First-principles data

compound  symmetry  case  theory  remark  result
AgRhS₂  R3̄m  -  PBEsol  -  electron effective mass 0.27 m0
BaNiCu₂  R3̄m  -  SevenNet-0 (machine-learned potential)  -  polycrystalline shear modulus in the Voigt-Reuss-Hill approximation 18.58 GPa; Young's modulus E in the Hill approximation 50.19 GPa; elastic stiffness coefficient c11 130.0 GPa; elastic stiffness coefficient c12 68.35 GPa; elastic stiffness coefficient c13 19.22 GPa; elastic stiffness coefficient c33 73.06 GPa
Fr₂WOCl₅  I4mm  +2% biaxial strain parallel to (001)  HSE12  doubtful: the average over energy may be far from the value at the Fermi level itself, and can even change the other way  electronic density of states near the Fermi level (within about 0.2 eV) 0.517 states/eV per atom
Zr₂Al  I4/mcm  keeping the Zr₂Si lattice  r2SCAN  without LO-TO splitting  highest-frequency Γ mode without LO–TO splitting 405 cm^-1
Na₂ScInI₆  R3  -  r2SCAN+SOC  -  electron effective mass 1.28 m0
VHfS4  P-6m2  -  HSE06+D3(BJ)  -  V/N 19 A^3/atom
Rb₂Po  I4/mmm  -  r2SCAN+D3(BJ)-ATM  -  highest Gamma-point phonon wavenumber of the calculated cell 87.12 cm^-1
K₂SnCd₂Te₄  C2/m  -  r2SCAN  -  softest optical mode frequency at q = 0 (negative if unstable) 22.93 cm^-1; mean high-frequency relative permittivity 7.305; mean long-wavelength refractive index 2.703
SrCdAg₅  I4̄m2  -  PET-OMat-S (machine-learned potential)  -  polycrystalline shear modulus in the Voigt-Reuss-Hill approximation 17.86 GPa; Young's modulus E in the Hill approximation 48.68 GPa; elastic stiffness coefficient c11 81.72 GPa; elastic stiffness coefficient c12 54.82 GPa; elastic stiffness coefficient c13 37.60 GPa; elastic stiffness coefficient c33 109.5 GPa
TiRuFeGe  F4̄3m  uniaxial [001] strain of +3%, laterally clamped  r2SCAN  -  strain energy per atom 13.90 meV/atom; uniaxial stress σ (positive in tension) 11.10 GPa
K₂P₂SO₅  Imm2  -  HISS  -  calculated E_g^dir 6.235 eV
Ga2Al2N3Sb  Cmm2  -  PET-OMAD-S (machine-learned potential)  -  bulk modulus K 122 GPa